Calculated properties

Calculations on the 24 Zn atoms in amorphous multicomponent oxide with In, Ga and Zn cations in a mole ratio of 3:1:2 (undefected host, quenched structure no. 6) with r²SCAN (remark: not checked against measurements; a learned potential made the glass) yield a mean initial-state Zn 1s binding-energy shift (of the 15 bonded to 4 O, relative to the mean of all) of 0.07 eV and a mean initial-state Zn 1s binding-energy shift (of the 7 bonded to 5 O, relative to the mean of all) of -0.12 eV.

With r²SCAN, we obtain for the 24 Zn atoms in InGaZnO4 quenched into the amorphous state at 270 K ps⁻¹ (undefected host, quenched structure no. 2) (remark: not checked against measurements; a learned potential made the glass) a mean initial-state Zn 1s binding-energy shift (of the 19 bonded to 4 O, relative to the mean of all) of -0.01 eV and a mean initial-state Zn 1s binding-energy shift (of the 3 bonded to 5 O, relative to the mean of all) of -0.30 eV.